Calculated properties

Compound & System & Method & Remark & Result \\
\hline
a 4-atom Cu cluster on α-cristobalite SiO2(101) with 4.9 single silanols per nm² & unreacted with the surface & r2SCAN+rVV10 & this method missed its lab check; the flat form isn't level & energy of the heaped or upright form less the flat-lying form 0.15 eV \\
indium gallium oxide (amorphous, 1 In per 1 Ga) & O atom (bonded to 2 In and 1 Ga; 3.68 Å from the defect) at an O vacancy holding two H (charge +2; as one H on metal and a hydroxyl; the missing O was bonded to 1 In and 2 Ga; nearest metals In at 2.0 Å, Ga at 2.2 Å, Ga at 2.2 Å, Ga at 3.2 Å and In at 3.3 Å) & r2SCAN & such values missed their lab check; a learned potential made the glass; the structure isn't a minimum in HSE06 & C_Q (e²qQ/h) of ¹⁷O 4.89 MHz; quadrupolar asymmetry parameter ηQ 0.26 \\
bare NiAl(110) following bromine adsorption, 1.1 × 10¹⁴ cm⁻² Br added & reaction HBr(g) → Br(surface) + 1/2 H2(g), 0.92 nm² surface cell & r2SCAN+rVV10 & this method missed its lab check & coverage-averaged reaction energy, 0 → this coverage -1.40 eV \\
Ru(0001) (clean surface) & reaction CoCp(CO)2 → C7H4CoO2* + H* (by C-H scission; CoCp(CO)2 = dicarbonyl(cyclopentadienyl)cobalt) at a full inhibitor layer of bis(dimethylamino)dimethylsilane (bound by SiMe2(NMe2)2 → SiC6H17N2* + ½ H2; 1.9 per nm²), 1.57 nm² supercell & r2SCAN+rVV10 & an unconfirmed saddle; the inhibitors move aside, over an unknown barrier & Bader net atomic charge of the reacting Ru at the saddle point 0.08 e; Bader net atomic charge of the reacting C at the saddle point -0.29 e; Bader net atomic charge of the reacting H at the saddle point -0.04 e \\